carborundum in P3m1, at 7.5 gigapascals
functional: mBJ
hole effective mass mh* harmonically averaged over directions: 0.586 m₀
measured: SiC (phase not stated) at ambient pressure: hole mass = 1 m_e